Relaxed structures from a DFT study of Co at the coincidence interface of Mo(110) with two sheets of graphene

They can include metastable forms and reference structures, such as a clean host or a free molecule. Learned potentials proposed many of the starting structures, and made any amorphous part.

A slab (C88CoMo95, net moment 2.1 μB), relaxed in r2SCAN+rVV10 with the first 60 atoms held:
184
Lattice="1.8149 10.2666 0 -9.9819 5.1333 0 0 0 30.06" pbc="T T F"
C -5.473 10.73 9.573
C -4.086 11.024 9.614
C -4.894 8.398 9.722
C -5.863 9.403 9.737
C -6.438 11.729 9.739
C -3.52 8.694 9.757
C -3.122 10.023 9.778
C -3.699 12.345 9.825
C -6.036 13.057 9.795
C -4.665 13.352 9.801
C -5.284 7.086 10
C -2.564 7.698 10.038
C -6.088 4.4 10.061
C -4.325 6.07 10.112
C -2.96 6.374 10.145
C -7.204 9.109 10.107
C -1.772 10.313 10.148
C -7.791 11.437 10.077
C -6.99 14.052 10.092
C -4.173 2.376 10.19
C -4.732 4.732 10.185
C -8.411 5.111 10.191
C -7.046 5.419 10.156
C -6.639 6.76 10.165
C 1.209 7.289 10.248
C -1.184 7.99 10.241
C -8.188 10.099 10.226
C -3.769 3.719 10.337
C -2.386 4.034 10.342
C 0.403 4.657 10.347
C -1.989 5.363 10.343
C -0.193 6.996 10.321
C -8.987 7.451 10.337
C -7.604 7.77 10.289
C -0.783 9.33 10.274
C -1.373 11.651 10.318
C -8.371 13.76 10.276
C -1.795 1.696 10.385
C 0.005 3.324 10.447
C -0.593 5.658 10.414
C -9.383 6.122 10.379
C 0.618 9.624 10.358
C -0.797 0.695 10.466
C -1.396 3.029 10.454
Mo -7.962 4.524 12.526
Mo -5.227 4.489 12.514
Mo -3.43 7.044 12.519
Mo -6.158 7.075 12.505
Mo -7.042 9.609 12.515
Mo -7.939 12.18 12.54
Mo -2.529 12.222 12.537
Mo -1.604 1.899 12.626
Mo -2.489 4.467 12.597
Mo 0.206 4.518 12.61
Mo -8.897 7.095 12.6
Mo -0.707 7.073 12.592
Mo -4.327 9.641 12.594
Mo -1.64 9.649 12.56
Mo 1.114 9.608 12.603
Mo -5.235 12.199 12.588
C -4.381 9.741 6.494
C -5.362 10.749 6.479
C -4.958 12.079 6.535
C -4.783 8.413 6.587
C -2.029 9.043 6.628
C -3.006 10.05 6.552
C -6.736 10.441 6.556
C -7.714 11.447 6.616
C -2.605 11.378 6.645
C -3.585 12.384 6.635
C -7.311 12.777 6.63
C -5.937 13.084 6.619
C 0.898 6.008 6.738
C -0.081 7.014 6.741
C -3.805 7.409 6.686
C -2.431 7.714 6.68
C -6.156 8.109 6.686
C 0.321 8.343 6.726
C -7.136 9.115 6.68
C -0.658 9.35 6.723
C -8.288 13.782 6.736
C -5.002 3.441 6.784
C -7.352 4.142 6.754
C -5.98 4.447 6.801
C -5.578 5.777 6.83
C -4.205 6.085 6.816
C -1.454 6.71 6.782
C -6.555 6.785 6.816
C -8.503 8.811 6.846
C -0.258 10.676 6.831
C -1.239 11.681 6.819
C -7.887 15.108 6.849
C -0.7 0.713 6.925
C -2.653 2.741 6.94
C -3.632 3.748 6.904
C 0.498 4.683 6.859
C -8.328 5.146 6.856
C -3.229 5.078 6.904
C -1.855 5.384 6.9
C -7.926 6.476 6.898
C -8.904 7.483 6.945
C -0.297 2.042 6.995
C -1.278 3.048 7.005
C -0.875 4.379 6.957
Mo -6.164 3.214 14.707
Mo -3.447 3.212 14.738
Mo -7.05 5.778 14.702
Mo -4.333 5.789 14.699
Mo -2.513 8.337 14.732
Mo 0.204 8.345 14.74
Mo -7.935 8.355 14.731
Mo -5.223 8.352 14.701
Mo -8.847 10.924 14.733
Mo -6.144 10.928 14.716
Mo -3.435 10.903 14.725
Mo -0.723 10.904 14.749
Mo -7.059 13.487 14.735
Mo -0.7 3.217 14.781
Mo -9.772 5.779 14.768
Mo -1.61 5.783 14.763
Mo -1.617 1.933 16.972
Mo -7.955 4.493 16.956
Mo -5.243 4.501 16.955
Mo -2.528 4.503 16.962
Mo 0.216 4.496 16.97
Mo -8.86 7.061 16.964
Mo -6.142 7.064 16.953
Mo -3.432 7.069 16.955
Mo -0.699 7.059 16.966
Mo -7.045 9.632 16.957
Mo -4.333 9.631 16.953
Mo -1.614 9.627 16.966
Mo 1.11 9.634 16.973
Mo -7.96 12.201 16.965
Mo -5.237 12.199 16.955
Mo -2.526 12.201 16.963
Mo -6.152 3.219 19.197
Mo -3.425 3.215 19.198
Mo -0.704 3.217 19.188
Mo -9.775 5.781 19.185
Mo -7.05 5.78 19.188
Mo -4.333 5.781 19.189
Mo -1.61 5.784 19.186
Mo -7.956 8.348 19.192
Mo -5.239 8.345 19.193
Mo 0.203 8.348 19.195
Mo -2.518 8.35 19.192
Mo -8.865 10.914 19.197
Mo -6.144 10.912 19.186
Mo -3.428 10.917 19.189
Mo -0.708 10.918 19.193
Mo -7.049 13.479 19.188
Mo -1.591 1.92 21.436
Mo -7.98 4.512 21.435
Mo -5.242 4.498 21.421
Mo -2.517 4.503 21.426
Mo 0.199 4.501 21.426
Mo -8.864 7.071 21.405
Mo -6.144 7.056 21.427
Mo -3.42 7.064 21.429
Mo -0.698 7.071 21.434
Mo -7.057 9.624 21.433
Mo -4.336 9.63 21.428
Mo -1.612 9.642 21.429
Mo 1.109 9.626 21.406
Mo -7.955 12.195 21.428
Mo -5.241 12.193 21.425
Mo -2.517 12.2 21.421
Mo -3.426 3.223 23.548
Mo -0.717 3.218 23.538
Co -9.783 5.786 23.458
Mo -7.048 5.757 23.538
Mo -7.987 8.317 23.534
Mo 0.231 8.379 23.535
Mo -8.868 10.914 23.544
Mo -0.71 10.94 23.537
Mo -7.038 13.479 23.537
Mo -6.149 3.21 23.551
Mo -4.326 5.785 23.559
Mo -1.595 5.795 23.561
Mo -5.245 8.337 23.551
Mo -2.512 8.36 23.551
Mo -6.158 10.9 23.562
Mo -3.43 10.913 23.559

A slab (C88CoMo96, net moment 2 μB), relaxed in r2SCAN+rVV10 with the first 60 atoms held:
185
Lattice="1.8149 10.2666 0 -9.9819 5.1333 0 0 0 30.06" pbc="T T F"
C -5.473 10.73 9.573
C -4.086 11.024 9.614
C -4.894 8.398 9.722
C -5.863 9.403 9.737
C -6.438 11.729 9.739
C -3.52 8.694 9.757
C -3.122 10.023 9.778
C -3.699 12.345 9.825
C -6.036 13.057 9.795
C -4.665 13.352 9.801
C -5.284 7.086 10
C -2.564 7.698 10.038
C -6.088 4.4 10.061
C -4.325 6.07 10.112
C -2.96 6.374 10.145
C -7.204 9.109 10.107
C -1.772 10.313 10.148
C -7.791 11.437 10.077
C -6.99 14.052 10.092
C -4.173 2.376 10.19
C -4.732 4.732 10.185
C -8.411 5.111 10.191
C -7.046 5.419 10.156
C -6.639 6.76 10.165
C 1.209 7.289 10.248
C -1.184 7.99 10.241
C -8.188 10.099 10.226
C -3.769 3.719 10.337
C -2.386 4.034 10.342
C 0.403 4.657 10.347
C -1.989 5.363 10.343
C -0.193 6.996 10.321
C -8.987 7.451 10.337
C -7.604 7.77 10.289
C -0.783 9.33 10.274
C -1.373 11.651 10.318
C -8.371 13.76 10.276
C -1.795 1.696 10.385
C 0.005 3.324 10.447
C -0.593 5.658 10.414
C -9.383 6.122 10.379
C 0.618 9.624 10.358
C -0.797 0.695 10.466
C -1.396 3.029 10.454
Mo -7.962 4.524 12.526
Mo -5.227 4.489 12.514
Mo -3.43 7.044 12.519
Mo -6.158 7.075 12.505
Mo -7.042 9.609 12.515
Mo -7.939 12.18 12.54
Mo -2.529 12.222 12.537
Mo -1.604 1.899 12.626
Mo -2.489 4.467 12.597
Mo 0.206 4.518 12.61
Mo -8.897 7.095 12.6
Mo -0.707 7.073 12.592
Mo -4.327 9.641 12.594
Mo -1.64 9.649 12.56
Mo 1.114 9.608 12.603
Mo -5.235 12.199 12.588
C -4.351 9.741 6.495
C -5.332 10.748 6.478
C -4.928 12.079 6.536
C -4.753 8.413 6.586
C -1.999 9.043 6.631
C -2.976 10.05 6.555
C -6.706 10.44 6.552
C -7.684 11.447 6.612
C -2.575 11.378 6.649
C -3.555 12.384 6.638
C -7.281 12.777 6.629
C -5.907 13.084 6.618
C 0.928 6.008 6.734
C -0.051 7.014 6.74
C -3.775 7.409 6.687
C -2.401 7.714 6.681
C -6.126 8.109 6.683
C 0.351 8.343 6.726
C -7.106 9.115 6.676
C -0.628 9.35 6.726
C -8.258 13.782 6.735
C -4.972 3.441 6.787
C -7.322 4.141 6.754
C -5.95 4.447 6.802
C -5.548 5.777 6.83
C -4.175 6.085 6.817
C -1.424 6.709 6.782
C -6.525 6.785 6.814
C -8.473 8.811 6.842
C -0.228 10.676 6.833
C -1.209 11.681 6.823
C -7.857 15.108 6.849
C -0.67 0.713 6.926
C -2.623 2.741 6.942
C -3.602 3.748 6.906
C 0.528 4.683 6.856
C -8.299 5.146 6.855
C -3.199 5.078 6.905
C -1.825 5.384 6.9
C -7.897 6.476 6.896
C -8.874 7.483 6.942
C -0.267 2.042 6.995
C -1.248 3.048 7.005
C -0.845 4.378 6.957
Mo -6.163 3.216 14.708
Mo -3.447 3.212 14.74
Mo -7.05 5.777 14.701
Mo -4.333 5.789 14.698
Mo -2.513 8.336 14.732
Mo 0.204 8.345 14.74
Mo -7.935 8.355 14.732
Mo -5.224 8.352 14.701
Mo -8.848 10.924 14.734
Mo -6.142 10.929 14.714
Mo -3.435 10.903 14.724
Mo -0.723 10.904 14.748
Mo -7.059 13.487 14.735
Mo -0.7 3.215 14.781
Mo -9.771 5.779 14.768
Mo -1.61 5.782 14.759
Mo -1.616 1.932 16.974
Mo -7.954 4.497 16.957
Mo -5.247 4.5 16.956
Mo -2.527 4.502 16.964
Mo 0.214 4.498 16.969
Mo -8.859 7.061 16.964
Mo -6.141 7.062 16.953
Mo -3.433 7.066 16.951
Mo -0.698 7.061 16.969
Mo -7.048 9.632 16.959
Mo -4.334 9.631 16.951
Mo -1.615 9.629 16.966
Mo 1.11 9.635 16.972
Mo -7.955 12.203 16.961
Mo -5.238 12.199 16.954
Mo -2.525 12.201 16.965
Mo -6.149 3.22 19.194
Mo -3.429 3.216 19.196
Mo -0.701 3.215 19.186
Mo -9.775 5.782 19.194
Mo -7.052 5.78 19.194
Mo -4.334 5.782 19.192
Mo -1.614 5.783 19.184
Mo -7.953 8.344 19.189
Mo -5.238 8.345 19.188
Mo 0.209 8.347 19.19
Mo -2.519 8.351 19.19
Mo -8.866 10.912 19.198
Mo -6.143 10.916 19.188
Mo -3.432 10.92 19.187
Mo -0.706 10.916 19.193
Mo -7.051 13.482 19.19
Mo -1.609 1.932 21.425
Mo -7.966 4.508 21.434
Mo -5.235 4.492 21.433
Mo -2.516 4.499 21.428
Mo 0.219 4.517 21.393
Mo -8.866 7.068 21.427
Mo -6.146 7.064 21.427
Mo -3.429 7.055 21.421
Mo -0.703 7.066 21.421
Mo -7.049 9.629 21.421
Mo -4.335 9.633 21.42
Mo -1.624 9.615 21.395
Mo 1.112 9.629 21.429
Mo -7.957 12.206 21.423
Mo -5.24 12.201 21.427
Mo -2.522 12.199 21.427
Mo -2.519 8.356 23.534
Mo -8.867 10.907 23.532
Mo -6.139 3.216 23.568
Mo -3.41 3.206 23.623
Mo -0.682 3.248 23.564
Mo -9.792 5.794 23.625
Mo -7.064 5.781 23.567
Mo -4.332 5.773 23.562
Mo -1.62 5.787 23.557
Mo -7.954 8.341 23.559
Mo -5.236 8.345 23.554
Mo 0.216 8.344 23.557
Mo -6.147 10.919 23.553
Mo -3.433 10.923 23.56
Mo -0.722 10.885 23.563
Mo -7.051 13.492 23.563
Co -1.606 1.93 25.325

A slab (C88CoMo96, net moment 2.7 μB), relaxed in r2SCAN+rVV10 with the first 60 atoms held:
185
Lattice="1.8149 10.2666 0 -9.9819 5.1333 0 0 0 30.06" pbc="T T F"
C -5.473 10.73 9.573
C -4.086 11.024 9.614
C -4.894 8.398 9.722
C -5.863 9.403 9.737
C -6.438 11.729 9.739
C -3.52 8.694 9.757
C -3.122 10.023 9.778
C -3.699 12.345 9.825
C -6.036 13.057 9.795
C -4.665 13.352 9.801
C -5.284 7.086 10
C -2.564 7.698 10.038
C -6.088 4.4 10.061
C -4.325 6.07 10.112
C -2.96 6.374 10.145
C -7.204 9.109 10.107
C -1.772 10.313 10.148
C -7.791 11.437 10.077
C -6.99 14.052 10.092
C -4.173 2.376 10.19
C -4.732 4.732 10.185
C -8.411 5.111 10.191
C -7.046 5.419 10.156
C -6.639 6.76 10.165
C 1.209 7.289 10.248
C -1.184 7.99 10.241
C -8.188 10.099 10.226
C -3.769 3.719 10.337
C -2.386 4.034 10.342
C 0.403 4.657 10.347
C -1.989 5.363 10.343
C -0.193 6.996 10.321
C -8.987 7.451 10.337
C -7.604 7.77 10.289
C -0.783 9.33 10.274
C -1.373 11.651 10.318
C -8.371 13.76 10.276
C -1.795 1.696 10.385
C 0.005 3.324 10.447
C -0.593 5.658 10.414
C -9.383 6.122 10.379
C 0.618 9.624 10.358
C -0.797 0.695 10.466
C -1.396 3.029 10.454
Mo -7.962 4.524 12.526
Mo -5.227 4.489 12.514
Mo -3.43 7.044 12.519
Mo -6.158 7.075 12.505
Mo -7.042 9.609 12.515
Mo -7.939 12.18 12.54
Mo -2.529 12.222 12.537
Mo -1.604 1.899 12.626
Mo -2.489 4.467 12.597
Mo 0.206 4.518 12.61
Mo -8.897 7.095 12.6
Mo -0.707 7.073 12.592
Mo -4.327 9.641 12.594
Mo -1.64 9.649 12.56
Mo 1.114 9.608 12.603
Mo -5.235 12.199 12.588
Co -3.183 9.973 4.81
C -4.635 9.654 6.52
C -4.223 10.995 6.481
C -6.578 11.69 6.532
C -5.208 12.005 6.502
C -3.647 8.646 6.592
C -2.265 8.953 6.624
C -6.011 9.35 6.594
C -1.861 10.292 6.649
C -6.983 10.357 6.6
C -2.843 11.305 6.612
C -7.553 12.694 6.624
C -4.801 13.325 6.633
C -4.259 2.366 6.748
C -5.242 3.363 6.744
C -7.594 4.061 6.735
C -4.049 7.317 6.713
C 1.058 7.252 6.697
C -1.286 7.946 6.71
C -6.402 8.027 6.749
C 0.082 8.258 6.716
C -7.15 14.022 6.714
C -4.842 4.688 6.849
C -5.821 5.694 6.844
C 0.656 5.926 6.786
C -3.069 6.322 6.824
C -1.693 6.625 6.81
C -5.42 7.021 6.774
C 0.483 9.589 6.769
C -8.347 10.053 6.773
C -0.489 10.596 6.783
C -8.128 15.025 6.826
C -1.911 1.654 6.917
C -2.893 2.661 6.906
C -3.47 4.994 6.906
C -7.193 5.386 6.855
C -0.714 5.622 6.889
C -9.542 6.085 6.946
C -8.169 6.391 6.931
C -7.767 7.722 6.892
C -8.745 8.729 6.917
C -0.539 1.958 7
C -0.136 3.29 7.012
C -2.491 3.99 6.971
C -1.116 4.295 6.991
Mo -6.164 3.215 14.708
Mo -3.447 3.212 14.74
Mo -7.05 5.778 14.701
Mo -4.333 5.789 14.698
Mo -2.513 8.336 14.732
Mo 0.204 8.344 14.741
Mo -7.935 8.355 14.732
Mo -5.224 8.352 14.702
Mo -8.848 10.924 14.735
Mo -6.143 10.929 14.714
Mo -3.435 10.903 14.724
Mo -0.723 10.903 14.747
Mo -7.06 13.487 14.734
Mo -0.7 3.216 14.78
Mo -9.772 5.779 14.768
Mo -1.611 5.782 14.761
Mo -1.616 1.932 16.973
Mo -7.956 4.495 16.957
Mo -5.246 4.502 16.955
Mo -2.526 4.503 16.963
Mo 0.214 4.497 16.97
Mo -8.859 7.061 16.963
Mo -6.141 7.063 16.954
Mo -3.431 7.068 16.955
Mo -0.698 7.061 16.969
Mo -7.048 9.631 16.96
Mo -4.335 9.632 16.953
Mo -1.615 9.628 16.967
Mo 1.109 9.633 16.971
Mo -7.958 12.2 16.964
Mo -5.238 12.198 16.955
Mo -2.525 12.2 16.964
Mo -6.149 3.217 19.192
Mo -3.429 3.216 19.193
Mo -0.702 3.215 19.19
Mo -9.775 5.781 19.191
Mo -7.053 5.782 19.192
Mo -4.333 5.781 19.191
Mo -1.611 5.781 19.19
Mo -7.957 8.348 19.193
Mo -5.238 8.346 19.191
Mo -2.519 8.349 19.189
Mo 0.205 8.348 19.197
Mo -8.866 10.914 19.197
Mo -6.144 10.914 19.19
Mo -3.428 10.916 19.191
Mo -0.706 10.915 19.198
Mo -7.053 13.481 19.19
Mo -1.61 1.931 21.426
Mo -7.962 4.5 21.426
Mo -5.241 4.498 21.426
Mo -2.518 4.497 21.427
Mo 0.205 4.499 21.426
Mo -8.869 7.066 21.427
Mo -6.146 7.065 21.426
Mo -3.425 7.063 21.426
Mo -0.703 7.066 21.428
Mo -7.053 9.629 21.426
Mo -4.331 9.631 21.425
Mo -1.611 9.632 21.427
Mo 1.113 9.63 21.428
Mo -7.961 12.197 21.427
Mo -5.24 12.199 21.425
Mo -2.519 12.2 21.426
Mo -6.148 3.216 23.557
Mo -3.425 3.216 23.554
Mo -0.702 3.215 23.555
Mo -9.777 5.782 23.555
Mo -7.055 5.78 23.556
Mo -4.331 5.783 23.556
Mo -1.61 5.781 23.555
Mo -7.961 8.347 23.554
Mo -5.239 8.348 23.556
Mo -2.519 8.349 23.556
Mo 0.205 8.348 23.555
Mo -8.869 10.913 23.554
Mo -6.145 10.914 23.555
Mo -3.426 10.915 23.555
Mo -0.703 10.916 23.554
Mo -7.053 13.48 23.556

A slab (C88Mo96), relaxed in r2SCAN+rVV10 with the first 60 atoms held:
184
Lattice="1.8149 10.2666 0 -9.9819 5.1333 0 0 0 30.06" pbc="T T F"
C -5.473 10.73 9.573
C -4.086 11.024 9.614
C -4.894 8.398 9.722
C -5.863 9.403 9.737
C -6.438 11.729 9.739
C -3.52 8.694 9.757
C -3.122 10.023 9.778
C -3.699 12.345 9.825
C -6.036 13.057 9.795
C -4.665 13.352 9.801
C -5.284 7.086 10
C -2.564 7.698 10.038
C -6.088 4.4 10.061
C -4.325 6.07 10.112
C -2.96 6.374 10.145
C -7.204 9.109 10.107
C -1.772 10.313 10.148
C -7.791 11.437 10.077
C -6.99 14.052 10.092
C -4.173 2.376 10.19
C -4.732 4.732 10.185
C -8.411 5.111 10.191
C -7.046 5.419 10.156
C -6.639 6.76 10.165
C 1.209 7.289 10.248
C -1.184 7.99 10.241
C -8.188 10.099 10.226
C -3.769 3.719 10.337
C -2.386 4.034 10.342
C 0.403 4.657 10.347
C -1.989 5.363 10.343
C -0.193 6.996 10.321
C -8.987 7.451 10.337
C -7.604 7.77 10.289
C -0.783 9.33 10.274
C -1.373 11.651 10.318
C -8.371 13.76 10.276
C -1.795 1.696 10.385
C 0.005 3.324 10.447
C -0.593 5.658 10.414
C -9.383 6.122 10.379
C 0.618 9.624 10.358
C -0.797 0.695 10.466
C -1.396 3.029 10.454
Mo -7.962 4.524 12.526
Mo -5.227 4.489 12.514
Mo -3.43 7.044 12.519
Mo -6.158 7.075 12.505
Mo -7.042 9.609 12.515
Mo -7.939 12.18 12.54
Mo -2.529 12.222 12.537
Mo -1.604 1.899 12.626
Mo -2.489 4.467 12.597
Mo 0.206 4.518 12.61
Mo -8.897 7.095 12.6
Mo -0.707 7.073 12.592
Mo -4.327 9.641 12.594
Mo -1.64 9.649 12.56
Mo 1.114 9.608 12.603
Mo -5.235 12.199 12.588
C -4.729 9.161 6.521
C -4.325 10.491 6.46
C -2.95 10.799 6.539
C -6.681 11.19 6.525
C -5.306 11.499 6.473
C -3.749 8.156 6.609
C -2.375 8.462 6.61
C -6.102 8.856 6.626
C -1.972 9.792 6.595
C -7.082 9.862 6.626
C -7.658 12.197 6.6
C -4.903 12.827 6.577
C -5.346 2.864 6.684
C 0.952 6.756 6.692
C -1.399 7.457 6.712
C -0.026 7.763 6.696
C 0.376 9.092 6.72
C -0.603 10.099 6.721
C -2.551 12.125 6.674
C -7.256 13.526 6.662
C -5.882 13.831 6.678
C -3 2.162 6.848
C -4.947 4.188 6.825
C -7.297 4.888 6.819
C -5.924 5.197 6.84
C 0.552 5.431 6.807
C -1.799 6.132 6.838
C -5.522 6.527 6.812
C -4.15 6.833 6.758
C -6.5 7.534 6.787
C -8.448 9.559 6.802
C -8.233 14.53 6.769
C -2.018 1.157 6.857
C -3.576 4.497 6.908
C -0.82 5.127 6.913
C -9.647 5.589 6.899
C -3.173 5.827 6.86
C -8.273 5.895 6.908
C -7.87 7.226 6.906
C -8.849 8.233 6.935
C -0.646 1.461 6.96
C -0.241 2.792 7.006
C -2.598 3.49 6.953
C -1.223 3.798 6.996
Mo -6.164 3.215 14.708
Mo -3.447 3.212 14.74
Mo -7.05 5.778 14.701
Mo -4.333 5.789 14.698
Mo -2.513 8.336 14.733
Mo 0.204 8.344 14.741
Mo -7.935 8.356 14.732
Mo -5.224 8.353 14.702
Mo -8.848 10.924 14.735
Mo -6.142 10.929 14.714
Mo -3.435 10.903 14.725
Mo -0.723 10.904 14.747
Mo -7.059 13.487 14.734
Mo -0.7 3.216 14.78
Mo -9.772 5.78 14.768
Mo -1.61 5.783 14.761
Mo -1.616 1.932 16.973
Mo -7.955 4.495 16.957
Mo -5.245 4.503 16.955
Mo -2.526 4.504 16.963
Mo 0.214 4.498 16.97
Mo -8.859 7.061 16.963
Mo -6.141 7.063 16.954
Mo -3.431 7.069 16.955
Mo -0.698 7.061 16.969
Mo -7.047 9.631 16.96
Mo -4.335 9.632 16.953
Mo -1.614 9.629 16.967
Mo 1.109 9.634 16.971
Mo -7.957 12.201 16.964
Mo -5.238 12.198 16.955
Mo -2.525 12.2 16.964
Mo -6.148 3.218 19.192
Mo -3.429 3.216 19.193
Mo -0.701 3.215 19.19
Mo -9.775 5.782 19.191
Mo -7.053 5.783 19.192
Mo -4.333 5.782 19.191
Mo -1.61 5.782 19.19
Mo -7.957 8.348 19.193
Mo -5.238 8.347 19.191
Mo -2.519 8.349 19.189
Mo 0.205 8.348 19.197
Mo -8.865 10.914 19.197
Mo -6.144 10.915 19.19
Mo -3.428 10.916 19.191
Mo -0.706 10.916 19.198
Mo -7.052 13.481 19.19
Mo -1.609 1.932 21.426
Mo -7.961 4.501 21.426
Mo -5.24 4.499 21.426
Mo -2.517 4.498 21.427
Mo 0.206 4.499 21.426
Mo -8.869 7.067 21.427
Mo -6.145 7.065 21.425
Mo -3.425 7.064 21.426
Mo -0.703 7.066 21.428
Mo -7.053 9.63 21.426
Mo -4.331 9.632 21.425
Mo -1.61 9.633 21.427
Mo 1.114 9.631 21.428
Mo -7.961 12.198 21.427
Mo -5.24 12.2 21.425
Mo -2.518 12.201 21.426
Mo -6.147 3.216 23.556
Mo -3.424 3.217 23.554
Mo -0.702 3.216 23.555
Mo -9.777 5.783 23.555
Mo -7.055 5.781 23.556
Mo -4.331 5.784 23.555
Mo -1.609 5.782 23.555
Mo -7.961 8.348 23.554
Mo -5.238 8.348 23.556
Mo 0.206 8.349 23.555
Mo -2.518 8.35 23.556
Mo -8.868 10.914 23.554
Mo -6.145 10.915 23.555
Mo -3.426 10.916 23.555
Mo -0.703 10.917 23.554
Mo -7.052 13.481 23.556

A slab (C88CoMo96, net moment 2.7 μB), relaxed in r2SCAN+rVV10 with the first 60 atoms held:
185
Lattice="1.8149 10.2666 0 -9.9819 5.1333 0 0 0 30.06" pbc="T T F"
C -5.473 10.73 9.573
C -4.086 11.024 9.614
C -4.894 8.398 9.722
C -5.863 9.403 9.737
C -6.438 11.729 9.739
C -3.52 8.694 9.757
C -3.122 10.023 9.778
C -3.699 12.345 9.825
C -6.036 13.057 9.795
C -4.665 13.352 9.801
C -5.284 7.086 10
C -2.564 7.698 10.038
C -6.088 4.4 10.061
C -4.325 6.07 10.112
C -2.96 6.374 10.145
C -7.204 9.109 10.107
C -1.772 10.313 10.148
C -7.791 11.437 10.077
C -6.99 14.052 10.092
C -4.173 2.376 10.19
C -4.732 4.732 10.185
C -8.411 5.111 10.191
C -7.046 5.419 10.156
C -6.639 6.76 10.165
C 1.209 7.289 10.248
C -1.184 7.99 10.241
C -8.188 10.099 10.226
C -3.769 3.719 10.337
C -2.386 4.034 10.342
C 0.403 4.657 10.347
C -1.989 5.363 10.343
C -0.193 6.996 10.321
C -8.987 7.451 10.337
C -7.604 7.77 10.289
C -0.783 9.33 10.274
C -1.373 11.651 10.318
C -8.371 13.76 10.276
C -1.795 1.696 10.385
C 0.005 3.324 10.447
C -0.593 5.658 10.414
C -9.383 6.122 10.379
C 0.618 9.624 10.358
C -0.797 0.695 10.466
C -1.396 3.029 10.454
Mo -7.962 4.524 12.526
Mo -5.227 4.489 12.514
Mo -3.43 7.044 12.519
Mo -6.158 7.075 12.505
Mo -7.042 9.609 12.515
Mo -7.939 12.18 12.54
Mo -2.529 12.222 12.537
Mo -1.604 1.899 12.626
Mo -2.489 4.467 12.597
Mo 0.206 4.518 12.61
Mo -8.897 7.095 12.6
Mo -0.707 7.073 12.592
Mo -4.327 9.641 12.594
Mo -1.64 9.649 12.56
Mo 1.114 9.608 12.603
Mo -5.235 12.199 12.588
Co -5.085 8.204 4.905
C -4.6 9.697 6.506
C -4.196 11.032 6.481
C -6.558 11.72 6.527
C -5.18 12.03 6.505
C -3.617 8.683 6.583
C -2.24 8.99 6.601
C -5.983 9.386 6.585
C -1.845 10.32 6.63
C -6.967 10.395 6.589
C -2.825 11.329 6.588
C -7.534 12.725 6.619
C -4.779 13.354 6.637
C -4.241 2.385 6.74
C -5.223 3.389 6.746
C -7.574 4.089 6.738
C 1.077 7.282 6.687
C -4.017 7.35 6.727
C -1.271 7.983 6.694
C 0.1 8.289 6.704
C -7.133 14.052 6.714
C 0.676 5.955 6.777
C -3.04 6.345 6.832
C -1.672 6.654 6.805
C -5.4 7.047 6.783
C -6.388 8.057 6.767
C 0.5 9.618 6.763
C -8.327 10.085 6.766
C -0.479 10.624 6.775
C -8.11 15.054 6.825
C -1.895 1.683 6.914
C -2.875 2.687 6.903
C -4.823 4.714 6.856
C -3.448 5.022 6.913
C -7.173 5.413 6.862
C -5.803 5.714 6.855
C -0.695 5.651 6.884
C -8.153 6.42 6.941
C -7.757 7.751 6.904
C -8.729 8.758 6.919
C -0.522 1.987 7.002
C -0.118 3.318 7.013
C -2.472 4.016 6.972
C -1.098 4.324 6.99
C -9.525 6.114 6.95
Mo -6.164 3.215 14.708
Mo -3.447 3.212 14.74
Mo -7.05 5.778 14.701
Mo -4.333 5.789 14.698
Mo -2.513 8.336 14.732
Mo 0.204 8.344 14.741
Mo -7.935 8.355 14.732
Mo -5.224 8.352 14.702
Mo -8.848 10.924 14.735
Mo -6.143 10.929 14.714
Mo -3.435 10.903 14.725
Mo -0.723 10.903 14.747
Mo -7.06 13.487 14.734
Mo -0.7 3.216 14.78
Mo -9.772 5.779 14.768
Mo -1.611 5.782 14.761
Mo -1.616 1.932 16.973
Mo -7.956 4.495 16.957
Mo -5.246 4.502 16.956
Mo -2.526 4.503 16.963
Mo 0.214 4.497 16.97
Mo -8.859 7.061 16.963
Mo -6.141 7.063 16.954
Mo -3.431 7.068 16.955
Mo -0.698 7.061 16.969
Mo -7.048 9.631 16.96
Mo -4.335 9.632 16.953
Mo -1.614 9.628 16.967
Mo 1.109 9.633 16.971
Mo -7.958 12.2 16.964
Mo -5.238 12.198 16.955
Mo -2.525 12.2 16.964
Mo -6.149 3.217 19.192
Mo -3.429 3.216 19.193
Mo -0.702 3.215 19.19
Mo -9.775 5.781 19.191
Mo -7.053 5.782 19.192
Mo -4.333 5.781 19.191
Mo -1.611 5.781 19.19
Mo -7.957 8.348 19.193
Mo -5.238 8.346 19.191
Mo -2.519 8.349 19.189
Mo 0.205 8.348 19.197
Mo -8.866 10.914 19.197
Mo -6.144 10.914 19.19
Mo -3.428 10.916 19.191
Mo -0.706 10.915 19.198
Mo -7.053 13.481 19.19
Mo -1.61 1.931 21.426
Mo -7.962 4.5 21.426
Mo -5.241 4.498 21.426
Mo -2.518 4.497 21.427
Mo 0.205 4.499 21.426
Mo -8.869 7.066 21.427
Mo -6.146 7.065 21.425
Mo -3.425 7.063 21.426
Mo -0.703 7.066 21.428
Mo -7.053 9.629 21.426
Mo -4.332 9.631 21.425
Mo -1.611 9.632 21.427
Mo 1.113 9.63 21.428
Mo -7.961 12.197 21.427
Mo -5.24 12.199 21.425
Mo -2.519 12.2 21.426
Mo -6.148 3.216 23.557
Mo -3.425 3.216 23.554
Mo -0.702 3.215 23.555
Mo -9.777 5.782 23.555
Mo -7.055 5.78 23.556
Mo -4.331 5.783 23.556
Mo -1.61 5.781 23.555
Mo -7.961 8.347 23.554
Mo -5.239 8.348 23.556
Mo -2.519 8.349 23.556
Mo 0.205 8.348 23.555
Mo -8.869 10.913 23.554
Mo -6.145 10.914 23.555
Mo -3.426 10.915 23.555
Mo -0.703 10.916 23.554
Mo -7.053 13.48 23.556
